Calculated properties

Calculations on an Ir-on-Sn substitution in rutile SnO$_2$ (charge +1, spin 1, about D2h symmetry, nucleus: Sn with 6 O at 2.06 to 2.08 Å, 5.87 Å from the atom with the most spin, mean of 4 alike) with DD-PBE0 on HSE06 geometries (remark: the isotropic part lacks core polarization) yield an isotropic ¹¹⁹Sn hyperfine coupling constant A$_{iso}$ of 2.75 MHz and an anisotropic part (A∥ − a)/2 of the ¹¹⁹Sn hyperfine interaction of -0.34 MHz.